Computed values

| compound | symmetry | system | theory | result |
|---|---|---|---|---|
| vanadium ditelluride | P63mc | +2.25% biaxial (0001) strain at constant perpendicular cell length | PBEsol+DMFT | largest lasting moment of a d shell in the paramagnet 1.028 μB; largest instantaneous moment of a d shell 2.139 μB; mass enhancement of the quasiparticles 1.981 |
| TaCo | P4/nmm | - | PBEsol+DMFT | largest lasting moment of a d shell in the paramagnet 0.645 μB; largest instantaneous moment of a d shell 1.533 μB; mass enhancement of the quasiparticles 2.074 |
| FePtAuCu | I-4m2 | - | PBEsol+DMFT | largest lasting moment of a d shell in the paramagnet 2.770 μB; largest instantaneous moment of a d shell 2.904 μB |
| Nb2BiS6 | C2/m | -1% (001) biaxial strain | PBEsol+DMFT | largest lasting moment of a d shell in the paramagnet 0.037 μB; largest instantaneous moment of a d shell 1.659 μB; mass enhancement of the quasiparticles 1.070 |
| Ni3O | P6322 | lattice fixed to that of Ni3N | PBEsol+DMFT | largest lasting moment of a d shell in the paramagnet 0.349 μB; largest instantaneous moment of a d shell 1.074 μB; mass enhancement of the quasiparticles 2.245 |
| SrCuTeO6 | P-31c | - | PBEsol+DMFT | largest lasting moment of a d shell in the paramagnet 0.272 μB; largest instantaneous moment of a d shell 0.984 μB; mass enhancement of the quasiparticles 1.283 |
| ScPd2Ga4 | R-3m | - | PBEsol+DMFT | largest lasting moment of a d shell in the paramagnet 0.017 μB; largest instantaneous moment of a d shell 0.781 μB; mass enhancement of the quasiparticles 1.008 |
| Mn5Fe6Si | Immm | - | PBEsol+DMFT | largest lasting moment of a d shell in the paramagnet 2.645 μB; largest instantaneous moment of a d shell 3.057 μB |